{"compound": "hexagonal GaN", "system": "scandium–vacancy complex (ScGa–VGa), charge -1, spin 1, about Cs symmetry, nucleus: Ga with 4 N at 1.92 to 1.94 Å, 1.93 Å from the atom with the most spin, mean of 2 alike", "method": "PBEsol on HSE06 geometries", "remark": "the isotropic part lacks core polarization", "isotropic hyperfine parameter a(⁶⁹Ga) [MHz]": -39.7, "anisotropic part (A∥ − a_iso)/2 of the ⁶⁹Ga hyperfine interaction [MHz]": 1.61}